First-principles data

Compound	Theory	Result
Al/Ru-terminated RuAl(110) with one Al atom 4.2 Å below the surface replaced by Ti	rev-vdW-DF2	vertical position of Ti above the clean surface's outermost atoms -4.21 angstrom; Ti offset from the lattice site 0.00 angstrom; distance between Ti and the closest Ru atom 2.60 angstrom; distance between Ti and the closest Al atom 2.98 angstrom; atoms-in-molecules (AIM) charge of titanium 1.32 e; maximum relaxation distance of any host atom 0.04 angstrom
Al-terminated Al₃Ta(110) slab with Ti substituted at one Al site 1.1 Å below the surface	rev-vdW-DF2	vertical position of Ti above the clean surface's outermost atoms -1.23 angstrom; Ti offset from the lattice site 0.18 angstrom; distance between Ti and the closest Al atom 2.77 angstrom; distance between Ti and the closest Ta atom 2.79 angstrom; atoms-in-molecules (AIM) charge of titanium 0.87 e; maximum relaxation distance of any host atom 0.09 angstrom
Co/Si-terminated CoSi(100) with one Co atom 0.9 Å below the surface replaced by Ti	rev-vdW-DF2	vertical position of Ti above the clean surface's outermost atoms -0.46 angstrom; Ti offset from the lattice site 0.46 angstrom; distance between Ti and the closest Si atom 2.49 angstrom; distance between Ti and the closest Co atom 2.64 angstrom; atoms-in-molecules (AIM) charge of titanium 1.19 e; maximum relaxation distance of any host atom 0.52 angstrom
Ti_Rh defect 0.2 Å beneath the Al/Rh-terminated (110) surface of RhAl	rev-vdW-DF2	vertical position of Ti above the clean surface's outermost atoms 0.16 angstrom; Ti offset from the lattice site 0.35 angstrom; distance between Ti and the closest Al atom 2.72 angstrom; distance between Ti and the closest Rh atom 2.86 angstrom; atoms-in-molecules (AIM) charge of titanium 0.95 e; maximum relaxation distance of any host atom 0.16 angstrom
Ti in place of one Sc atom 2.6 Å below the Al/Sc-terminated Al3Sc(111) surface	rev-vdW-DF2	vertical position of Ti above the clean surface's outermost atoms -2.71 angstrom; Ti offset from the lattice site 0.12 angstrom; distance between Ti and the closest Al atom 2.76 angstrom; atoms-in-molecules (AIM) charge of titanium 0.80 e; maximum relaxation distance of any host atom 0.09 angstrom
Ti₅Si₃(0001) surface (Si/Ti-terminated) containing one Ti_Si defect at a depth of 2.6 Å	rev-vdW-DF2	vertical position of Ti above the clean surface's outermost atoms -2.53 angstrom; Ti offset from the lattice site 0.18 angstrom; shortest distance from the Ti atom to another Ti atom 2.62 angstrom; distance between Ti and the closest Si atom 2.74 angstrom; atoms-in-molecules (AIM) charge of titanium -0.15 e; maximum relaxation distance of any host atom 0.21 angstrom
Ru(101̄0) slab with a single Ti-for-Ru substitution at 4.6 Å depth	rev-vdW-DF2	vertical position of Ti above the clean surface's outermost atoms -4.59 angstrom; Ti offset from the lattice site 0.00 angstrom; distance between Ti and the closest Ru atom 2.66 angstrom; atoms-in-molecules (AIM) charge of titanium 1.28 e; maximum relaxation distance of any host atom 0.02 angstrom
Rh(100) slab with a single Ti-for-Rh substitution at 3.7 Å depth	rev-vdW-DF2	vertical position of Ti above the clean surface's outermost atoms -3.74 angstrom; Ti offset from the lattice site 0.01 angstrom; distance between Ti and the closest Rh atom 2.68 angstrom; atoms-in-molecules (AIM) charge of titanium 1.38 e; maximum relaxation distance of any host atom 0.04 angstrom
one titanium atom incorporated on the niobium sublattice of NbSi₂ at 0.7 Å below the silicon-terminated (101̄2) face	rev-vdW-DF2	vertical position of Ti above the clean surface's outermost atoms -0.72 angstrom; Ti offset from the lattice site 0.03 angstrom; distance between Ti and the closest Si atom 2.53 angstrom; atoms-in-molecules (AIM) charge of titanium 1.12 e; maximum relaxation distance of any host atom 0.05 angstrom